DFT results

Task: estimate the HSE06 hybrid DFT result for titanium at an interstitial site (Ti_i) in 4H-silicon carbide (4H polytype, charge 0, spin 1, about Cs symmetry, nucleus: Si with 4 C at 1.80 to 1.98 Å and 1 Ti at 2.20 Å, 2.2 Å from the atom with the most spin) (remark: the ground state is unsure).
Answer: net spin on the atom (in its Voronoi cell) 0.030 electrons, net s spin on the atom (in its PAW sphere) -0.003 electrons, net p spin on the atom (in its PAW sphere) 0.002 electrons and net d spin on the atom (in its PAW sphere) 0.011 electrons

Task: estimate the HSE06 hybrid DFT result for interstitial germanium (Ge_i) in zinc-blende Si0.5Ge0.5 [F-43m, no. 216] (an ordered alloy, charge +1, spin 1/2, about Cs symmetry, nucleus: Si with 4 Ge at 2.40 to 2.51 Å and 1 Si at 2.44 Å, 2.44 Å from the atom with the most spin, mean of 2 alike) (remark: this charge is never the stable one).
Answer: net spin on the atom (in its Voronoi cell) 0.038 electrons, net s spin on the atom (in its PAW sphere) 0.005 electrons, net p spin on the atom (in its PAW sphere) 0.007 electrons and net d spin on the atom (in its PAW sphere) 0.003 electrons

Q: What does PBEsol on HSE06 geometries give for yttrium at an interstitial site (Y_i) in silicon (charge +2, spin 1/2, about C3v symmetry, nucleus: Si with 4 Si at 2.35 to 2.36 Å, 4.55 Å from the atom with the most spin, mean of 3 alike)?
A: The net spin on the atom (in its Voronoi cell) is 0.005 electrons.

Task: estimate the PBEsol on HSE06 geometries result for tantalum replacing hafnium (TaHf) in baddeleyite-type hafnium oxide (charge 0, spin 1/2, about C1 symmetry, nucleus: Hf with 7 O at 2.04 to 2.24 Å, 3.42 Å from the atom with the most spin).
Answer: net spin on the atom (in its Voronoi cell) 0.013 electrons

Task: estimate the DD-PBE0 on HSE06 geometries result for boron replacing silicon (BSi) in low quartz (silica) (charge 0, spin 1/2, about C1 symmetry, nucleus: Si with 4 O at 1.61 Å, 4.14 Å from the atom with the most spin).
Answer: net spin on the atom (in its Voronoi cell) 0.000 electrons

Q: What does PBEsol on HSE06 geometries give for tantalum at an interstitial site (Ta_i) in beta-silicon nitride (charge -2, spin 1/2, about C1 symmetry, nucleus: Si with 4 N at 1.78 to 1.83 Å, 2.58 Å from the atom with the most spin) (remark: a lower, rearranged state exists)?
A: The net spin on the atom (in its Voronoi cell) is 0.007 electrons.

Q: What does PBEsol on HSE06 geometries give for aluminum replacing tin (AlSn) in tetragonal rutile tin dioxide (charge +1, spin 1, about C1 symmetry, nucleus: Sn with 6 O at 2.03 to 2.23 Å, 2.23 Å from the atom with the most spin) (remark: not a gapped ground state in this method)?
A: The net spin on the atom (in its Voronoi cell) is -0.006 electrons.

Q: What does PBEsol on HSE06 geometries give for Ge on Si's site in Si2N2O [Cmc21] (charge -1, spin 1/2, about C1 symmetry, nucleus: Si with 1 O at 1.64 Å and 3 N at 1.67 to 1.73 Å, 3.01 Å from the atom with the most spin) (remark: this charge is never the stable one)?
A: The net spin on the atom (in its Voronoi cell) is 0.010 electrons.

Task: estimate the r²SCAN on HSE06 geometries result for nitrogen at an interstitial site (N_i) in ordered Hf0.5Zr0.5O2 [Pc, no. 7] (polar orthorhombic phase, Hf and Zr in alternate (001) planes, charge -2, spin 1/2, about C1 symmetry, nucleus: Hf with 8 O at 2.06 to 2.34 Å, 4.07 Å from the atom with the most spin) (remark: this charge is never the stable one).
Answer: net spin on the atom (in its Voronoi cell) 0.023 electrons